| Crystal | Symmetry | Method | Result |
|---|---|---|---|
| orthorhombic Sr<sub>3</sub>P<sub>4</sub> | Fdd2 | r2SCAN | hole mass in the heaviest direction 2.367 mₑ; holes' distance to the next band at their edge 0.26 eV; complexity factor of the electrons 1.3 |
| monoclinic Sr2HgWO6 | C2/m, monoclinic | r2SCAN | hole mass in the heaviest direction 29.2 mₑ; holes' distance to the next band at their edge 0.40 eV; electrons' least distance to the next band, among the states near their edge 1.21 eV; holes' least distance to the next band, among the states near their edge 0.25 eV |
| CaSnN2 | Pna21 | r2SCAN | hole mass in the heaviest direction 9.16 mₑ; holes' distance to the next band at their edge 0.20 eV; electrons' least distance to the next band, among the states near their edge 2.28 eV; holes' least distance to the next band, among the states near their edge 0.07 eV |
| kyanite-type Al<sub>2</sub>GeO<sub>5</sub> | - | r2SCAN | hole mass in the heaviest direction 7.38 mₑ; holes' distance to the next band at their edge 0.30 eV; electrons' least distance to the next band, among the states near their edge 1.76 eV; holes' least distance to the next band, among the states near their edge 0.07 eV; distance from the electrons' edge to the other spin's 0.00 eV; distance from the holes' edge to the other spin's 0.00 eV |